Crystal & Symmetry & System & Method & Mean outward NN displacement Δr around the defect [Å] & Maximum displacement of a host atom from its unrelaxed position [Å] \\
\hline
Ga4SeS3 & #44 & neutral sulfur-on-selenium antisite defect, 32-atom cell & PBE+D3(BJ) & -0.031 & 0.032 \\
Al3AsP2 & P3m1 & neutral Al vacancy (next to 3 As and 1 P), 24-atom cell & r²SCAN & -0.056 & 0.059 \\
Ga4AsN3 & #215 & neutral vacancy on the nitrogen sublattice, 32-atom cell & GGA-PBEsol & 0.082 & 0.445 \\
La2SbBi & R-3m & neutral Bi-on-Sb antisite, 28-atom cell & GGA-PBEsol & 0.030 & 0.031 \\
InGaAlN3 & #156 & neutral vacancy on the nitrogen sublattice (next to 3 Ga and 1 In), 24-atom cell & GGA-PBEsol & -0.060 & 0.289 \\
Mg4CdCuO6 & P2/m & neutral O vacancy (site 3 of 4), 24-atom cell & LDA & 0.117 & 0.177 \\
tetragonal GeO2 & - & neutral vacancy on the germanium sublattice, under -0.5% of biaxial strain in the (001) plane, 24-atom cell & GGA-PBEsol & 0.071 & 0.093 \\
HfTiSi4 & Amm2 & neutral Si vacancy (site 3 of 4), 30-atom cell & GGA-PBEsol & -0.017 & 0.086 \\
KInS2 & #166 & neutral vacancy on the potassium sublattice, 28-atom cell & GGA-PBE & 0.019 & 0.123 \\
RuCuAl4 & #166 & neutral vacancy on the ruthenium sublattice, 24-atom cell & GGA-PBEsol & 0.012 & 0.028 \\
SnGeO4 & #65 & neutral vacancy on the tin sublattice, 24-atom cell & GGA-PBEsol & 0.040 & 0.149 \\
Al3BN4 & #111 & neutral vacancy on the aluminum sublattice (site 1 of 2), under +2.4% of biaxial strain in the (001) plane, 32-atom cell & GGA-PBEsol & 0.183 & 0.204 \\